Simulation summary

Na<sub>2</sub>KCsTe<sub>2</sub> (10-10) in #164, 4.6 Å thick by AM05 (remark: doubtful: it includes the strain energy of another functional's geometry) => E<sub>surf</sub> 0.42 J/m²
MgZn7S5Se3 in Cm, Br substituting for S (site 3 of 5), 1 in 10 by PBEsol => calculated max. energy gap near E<sub>F</sub> 1.643 eV, calculated gap between the highest occupied and lowest unoccupied levels 0.000 eV
nickel tungstate in #13, C on the O site (C<sub>O</sub>) (next to 2 Ni and 1 W), site fraction 1/16 by PBEsol+DMFT (remark: not the ground state) => largest paramagnetic-state d-shell local moment at long times 1.857 Bohr magnetons, maximum equal-time d-shell moment 1.901 Bohr magnetons
RhAsS (001) in #198, 11.5 Å thick by r2SCAN => E<sub>surf</sub> 1.22 J/m²